* Hf(OMe)4 adsorbed on bare Cu(111), intact molecule, surface coverage 1.14 nm^-2: rev-vdW-DF2 shortest bond from adsorbate Hf to surface Cu 2.86 Å